[r²SCAN] cubic perovskite BaMoO3 (Pm-3m, No. 221), tin on the molybdenum site (SnMo), substituted fraction x = 1/8: a = 4.051 Å, average distance from the dopant site to its 6 nearest neighbors = 2.035 Å, lattice volume change on a per-atom basis = 1.032 %
[r²SCAN] Zr5Ge4 (P6_3/mcm, No. 193), molybdenum on the zirconium site (MoZr) (8-fold site), substituted fraction x = 1/20: a = 8.303 Å, c = 5.675 Å, average distance from the dopant site to its 8 nearest neighbors = 2.859 Å, lattice volume change on a per-atom basis = -1.312 %